Computed values

Mo(PF3)5/t-MoSi2(112) (Si-terminated) / optB88-vdW//rev-vdW-DF2 (remark: the same calculation in rev-vdW-DF2 missed its lab check) / formation energy (against Mo(s), HF(g), PH3(g) and H2(g)) -11.45 eV
pristine Cu(111), reaction HfCpCl3 → Hf(C5H5)Cl2* + Cl* (HfCpCl3 = trichloro(cyclopentadienyl)hafnium) at a full inhibitor layer of butanethiol (bound by BuSH → C4H9S* + ½ H2; 6.1 per nm²), less one molecule per cell,, 1.48 nm² periodic slab, gas held at 10 Pa / transition-state theory on rev-vdW-DF2//r²SCAN+rVV10 (remark: not checked against measurements; with estimated vibrations) / log10 of the rate constant of the reaction from the adsorbed state in s⁻¹ (250 °C) -14.7
the reaction PF2* → PF* + F* on Co(0001) / optB88-vdW//rev-vdW-DF2 (remark: not checked against measurements) / reaction energy (each species adsorbed separately) -0.10 eV
clean C54-TiSi2(001) surface, reaction Ru(tmm)(CO)3 → Ru(tmm)(CO)2* + CO* (Ru(tmm)(CO)3 = tricarbonyl(trimethylenemethane)ruthenium) at a full inhibitor layer of acetylacetone (enol) (bound by Hacac → C5H7O2* + H*; 2.6 per nm²), 1.57 nm² periodic slab, gas held at 10 Pa / transition-state theory on optB88-vdW//r²SCAN+rVV10 (remark: not checked against measurements; a higher saddle may lie on the way; from a constrained structure, not a true saddle; the inhibitors move aside, over an unknown barrier; the slab has a lower form; with estimated vibrations) / log10 of the rate constant of the reaction from the adsorbed state in s⁻¹ (250 °C) -13.4
N-Al2Ga dangling bond near the polar Al0.25Ga0.75N/Si3N4 interfaces, 0.8 Å into the Al0.25Ga0.75N from interface 2, the N face, (000-1), of Al0.25Ga0.75N against Si3N4, total charge 0, reaction: N-H + H′2 → N-H′ + HH′ / HISS + transition-state theory with a kT/h prefactor (remark: one path at one site in one model; an end point may not be fully relaxed; more than one step, with one saddle converged; not checked against measurements) / log10 of the zero-point-corrected forward rate per second (at 125 °C) 0.7 / log10 of the zero-point-corrected forward rate per second (at 400 °C) 5.9
amorphous InGaZnO4, O atom (bonded to 3 In and 1 Zn at 2.00 to 2.35 Å), defect-free, quenched sample 2 / DFT (r2SCAN) (remark: such values missed their lab check; a learned potential made the glass) / quadrupole coupling C_Q of ¹⁷O -1.76 MHz / field-gradient asymmetry η 0.07
adlayer of iPr-dad on Al/Ni-terminated NiAl(110), 1.64 nm² cell, iPr-dad: 1,4-diisopropyl-1,4-diazabutadiene / r²SCAN+rVV10//rev-vdW-DF2 (remark: not checked against measurements; at best metastable in rev-vdW-DF2; a forced packing, past saturation) / mean adsorption energy per adsorbate (negative if bound) (3.0 per nm²) -0.52 eV
the gas-phase ligand exchange BBr3 + Si2H6 → BHBr2 + SiH3SiH2Br / r²SCAN-D4//ωB97X-D3(BJ) (remark: not checked against measurements) / activation enthalpy at 298 K (from separated reactants, singlet path) 75.7 kJ/mol